Compound  Space group  Functional  Result
AlAs$_2$In$_2$P$_5$  R3m  DFT-PBEsol  ρ$_{calc}$ 4.101 g/cm3; average nearest-neighbour interatomic distance 2.418 Å; lattice constant a 4.251 Å; c-axis lattice parameter 43.57 Å; avg. NN distance at the As site (4 neighbors) 2.427 Å
LaAlSe3  R-3c  DFT-PBEsol  ρ$_{calc}$ 5.746 g/cm3; average nearest-neighbour interatomic distance 2.609 Å; lattice constant a 7.142 Å; c-axis lattice parameter 15.81 Å; avg. NN distance at the La site (3 neighbors) 2.937 Å